At the DFT-PBEsol level, HfCoNiSi2 in I-4m2 (-0.5% uniaxial strain along [110]) shows a cell volume per atom of 13.1 Å^3/atom.
According to DFT-PBEsol, CdZnSeTe in P3m1, #156 (ε_biax = -1% in the (0001) plane) has a lowest optical phonon frequency at Γ (imaginary shown as negative) of 33.58 1/cm.
At the DFT-PBE level, stannite CZTSe (ε_biax = +1.5% in the (001) plane) shows an energy relative to the unstrained structure of 1.983 meV atom⁻¹.
At the DFT-PBE level, the scandium yttrium nitride Sc2YN3 in P-3m1, #164 shows a second-order elastic constant C44 of 134.7 GPa, a polycrystalline Poisson's ratio ν (Hill average) of 0.199, a polycrystalline longitudinal sound velocity of 8.655 km s⁻¹, a polycrystalline shear wave velocity of 5.306 km s⁻¹ and a Debye temperature from elastic constants of 749.7 K.
According to DFT-PBE, BaBPF10 in P-62m (+1% biaxial strain in the (0001) plane) (remark: doubtful) has a directional harmonic mean hole mass ⟨1/mh*⟩⁻¹ of 7.835 mₑ.
According to DFT-PBE, the zinc tungsten oxide Zn6WO8 in Fm-3m, #225 (at 2 GPa) has a cell volume per atom of 11.3 Å^3/atom.
At the DFT-PBE level, the silver copper fluoride AgCuF2 in P4/mmm, #123 shows a D_calc of 6.173 g/cm3, a mean nearest-neighbor separation of 2.366 angstrom, a lattice parameter a of 3.450 angstrom, a unit cell dimension c of 4.733 angstrom and a mean distance d_avg of the 2 nearest atoms from the Ag site of 2.366 angstrom.
At the PBE+D3(BJ) level, TaAsF in P3m1 (on the lattice of TaPF) shows a mean nearest-neighbor separation of 2.348 angstrom and a mean distance d_avg of the 3 nearest atoms from the As site of 2.545 angstrom.
According to DFT (LDA), the yttrium scandium aluminum nitride YSc2AlN4 in P2/m, #10 has a cell volume per atom of 11.2 Å^3/atom.
According to RPBE, ScGe2NbO6 in Amm2, #38 (remark: doubtful: it includes the strain energy of another functional's geometry) has a heat of formation of -2.09 eV/atom.
At the r²SCAN+D3(BJ)-ATM level, cadmium chloride in R-3m, #166 (ε_biax = +1% in the (0001) plane) (remark: without LO-TO splitting) shows a highest-frequency Γ mode without LO–TO splitting of 227 1/cm.
According to DFT-PBE, the barium titanium tantalum oxide Ba2TiTaO6 in P4/mmm, #123 (ε_biax = -2% in the (110) plane) has a cell volume per atom of 13.3 Å^3/atom.
At the r²SCAN+SOC level, the zinc cadmium mercury selenide ZnCdHgSe3 in P3m1, #156 shows a heat of formation of -0.60 eV/atom.
At the DFT-PBEsol level, the Ag-Cu-Sn compound Ag5CuSn2 in P21/m, #11 ([001] axis strained uniaxially by +1.2%) shows a longest Ag–X distance (X = first-shell neighbor) of 3.109 angstrom and a mean ε_trans of -0.421 %.
According to HSEsol, MnTe in P63/mmc (at 4 GPa) has a net spin moment of 0.00 μB/atom.
At the DFT-PBE level, the lanthanum vanadium tantalum oxide LaVTaO6 in P312, #149 shows a D_calc of 6.332 g/cm3, a mean nearest-neighbor separation of 2.013 angstrom, a lattice parameter a of 5.203 angstrom, a unit cell dimension c of 5.221 angstrom and a mean distance d_avg of the 6 nearest atoms from the V site of 1.951 angstrom.